Calculated properties

boron replacing one titanium atom 0.6 Å below the C54 TiSi2(131) surface terminated by silicon and titanium, a < b < c setting, B relaxes off-site
functional: RPBE on rescaled rev-vdW-DF2 geometries
remark: the same calculation in rev-vdW-DF2 missed its lab check on pure metals; metastable, as a structure with a displaced host atom lies over 1 eV lower; reference state: metastable, as the impurity lies lower away from the site
energy change on moving the impurity to this site from an equivalent site 4.6 Å below the surface: -0.91 eV

decomposition of adsorbed IrH(PF3)3 to adsorbed IrH(PF3)2 and adsorbed PF3 on Al/Ir-terminated IrAl(110)
functional: optB88-vdW//rev-vdW-DF2
remark: the same calculation in rev-vdW-DF2 missed its lab check; the barrier may be too low, as DFT didn't follow the whole path
intrinsic activation energy of the surface step, from the adsorbed reactant: 0.72 eV

gaseous BBr⁺, doublet, cation of: boron monobromide
functional: ωB97X-D3(BJ)
ZPVE: 0.060 eV
harmonic wave number ν̃_harm: 965 1/cm

Ag (Fm-3m), free-standing 0.47 nm diameter [111] nanowire, periodic cell containing 7 atoms
functional: DFT (r2SCAN)
remark: not checked against measurements; magnetic here, unlike the bulk, perhaps spuriously
excess energy with respect to bulk at 0 K: 1.149 eV per atom
energy relative to bulk, normalised to the nominal surface area (T = 0 K): 1.24 J/m2

diamond cubic Si (Fd-3m), Cd on a lattice site, charge -1, spin 1/2, about Cs symmetry, nucleus: Si with 4 Si at 2.34 to 2.36 Å, 6.12 Å from the atom with the most spin
functional: r²SCAN on HSE06 geometries
remark: sensitive to the k-mesh
integrated spin magnetization in the atom's Voronoi volume: 0.020 electrons

PbTiO3(001) thin-film capacitor (polar tetragonal P4mm phase) with Ir-terminated IrAl(001) electrodes at zero bias (short circuit), 16 cation planes thick, ending in TiO2 below and PbO above, CsCl-type IrAl strained to fit the film, abrupt single-domain model, polarized away from the top interface
functional: RPBE on r²SCAN+rVV10 geometries
remark: the same calculation in HSE06 missed its lab check; the electrode is strained by up to 8.3%; carriers spilled into the film in r2SCAN+rVV10, so barriers and fields reflect a pinned band edge, not the interface
n-type Schottky barrier with polarisation pointing away from the interface: 0.56 eV
electron Schottky barrier height with polarization pointing toward the interface: -0.24 eV
Schottky barrier for holes ΦBp (P away from the contact): 1.19 eV
Φp (P pointing toward the interface): 1.99 eV

methylated a-SiO2 slab modeling SiOCH, bearing 2.8 Si-CH3 groups and 1.4 OH groups per nm², bis(cyclopentadienyl)ruthenium adsorbed, at a gas pressure of 10 Pa, in a 1.45 nm² simulation cell
functional: transition-state theory on optB88-vdW//r²SCAN+rVV10
remark: not checked against measurements; one patch of a glass that a learned potential made; the slab may have a lower form
log10 of the equilibrium fractional coverage of the molecular (non-dissociated) precursor state at 250 °C, ignoring its reactions: -4.9

gas-phase dissociation GeH(OMe)2⁻ → GeH(OMe) + OCH3⁻
functional: ωB97M-V//ωB97X-D3(BJ)
remark: not checked against measurements
0 K dissociation energy: 2.72 eV